Computed values

## CdGe2O5 (space group P-1)
r²SCAN results
E_form: -1.71 eV/atom

## lithium vanadium pyrophosphate (space group P2_1)
r2SCAN+U results
E_form: -2.59 eV/atom

## GeO6SrTe (space group P-31c)
r²SCAN results
E_form: -1.97 eV/atom

## HfPV (space group Pnma)
r²SCAN results
E_form: -1.17 eV/atom

## Hf7TiO16 (space group P-1)
r²SCAN results
E_form: -3.73 eV/atom

## ordered Mg0.2Cd0.8Te (space group R3m)
r2SCAN+rVV10 results
E_form: -0.62 eV/atom

## HSeY (space group P-6m2)
r²SCAN results
E_form: -1.66 eV/atom

## MnNbO6Ta (space group P4_2nm)
r2SCAN+U results
E_form: -2.91 eV/atom

## WAl5 (space group P6322)
r²SCAN results
E_form: -0.18 eV/atom

## LaNaSe2 (space group R-3m)
r2SCAN+rVV10 results
E_form: -2.01 eV/atom

## LiNOSi (space group Pca2_1)
r²SCAN results
E_form: -2.04 eV/atom

## Sc4HfN4 (space group R-3m)
r²SCAN results
E_form: -1.91 eV/atom

## Sr2Zn2O2TeSe (space group P3m1)
r²SCAN results
E_form: -1.91 eV/atom

## AlCdSSb (space group R3m)
r2SCAN+rVV10 results
E_form: -0.56 eV/atom

## AgF11NaZr2 (space group P-1)
r²SCAN results
E_form: -3.36 eV/atom

## Ag2P2Si (space group I-42d)
r²SCAN results
E_form: -0.12 eV/atom

## O8PdS2 (space group C2/m)
r2SCAN+rVV10 results
E_form: -1.05 eV/atom

## NiPSm (space group P6_3/mmc)
r²SCAN results
E_form: -1.31 eV/atom

## Ca5Mn4O9 (space group Cm)
r2SCAN+U results
E_form: -2.68 eV/atom

## Ca2O12Si4Zr (space group P2_1/m)
r²SCAN results
E_form: -3.27 eV/atom

## Ca2FeMgO12Si4 (space group C2)
r2SCAN+U results
E_form: -3.10 eV/atom

## Ba3O6Sn2Sr (space group P-3m1)
r²SCAN results
E_form: -2.47 eV/atom

## Y2GeTaN5 (space group Cmc21)
r²SCAN results
E_form: -1.31 eV/atom

## CuNdO8W2 (space group P-1)
r²SCAN results
E_form: -2.43 eV/atom